Computed values

formula, symmetry, case, functional, remark, result
C7Si, "P-42m, No. 111", biaxially strained by -1% in the (001) plane, non-SCC DFTB+LJ (tight binding), -, calculated max. energy gap near EF 5.962 eV; calculated gap between the highest occupied and lowest unoccupied levels 5.962 eV
InGaTe2, P2/m, -, SevenNet-l3i5 (machine-learned potential), -, enthalpy of formation -0.25 eV/atom
titanium carbide TiC, "P63/mmc, No. 194", "boron atom occupying a carbon lattice site, sublattice concentration 1/16", PBE, doubtful, substitutional energy 1.70 eV
intermetallic W4Mo, "Fmmm, No. 69", "(010) face, 8.9-Å-thick slab", r2SCAN, -, vacuum work function 4.87 eV
intermetallic AuSn2, "Fm-3m, No. 225", "(111) face, 3.8-Å-thick slab", LDA, doubtful, electronic density of states near the Fermi level (within about 0.2 eV) 0.563 states/eV per atom
FH3Tl4, -, nanosheet, HSE03, doubtful: it includes the strain energy of another functional's geometry, mixing energy relative to isostructural TlF and TlH sheets 0.821 meV atom⁻¹
sodium iron zinc arsenide Na4Fe3ZnAs4, "Pmm2, No. 25", -, r2SCAN, -, electronic density of states near the Fermi level (within about 0.4 eV) 0.370 states/eV per atom; degree of spin polarisation around EF -36.94 %; maximum site-projected spin moment 3.155 μB
aluminum indium arsenide AlIn5As6, "Cm, No. 8", -, PBEsol, without LO-TO splitting, top zone-centre optical mode 328 cm^-1
copper oxide CuO, "P42/mmc, No. 131", "(101) face, 7.6-Å-thick slab", PBEsol, -, E_surf 0.77 J m⁻²
NbHf3O8, C222, -, PBE+U, doubtful, electronic density of states near the Fermi level (within about 0.4 eV) 0.330 states/eV per atom
calcium magnesium silicide CaMgSi, "Pnma, No. 62", "(001) face, 16.5-Å-thick slab", HSE06, "doubtful: the step to a band edge, which was taken from another method's bands, may not hold here", IP 2.70 eV
NbVC, P21/m, -, SevenNet-0 (machine-learned potential), without LO-TO splitting, top zone-centre optical mode 605 cm^-1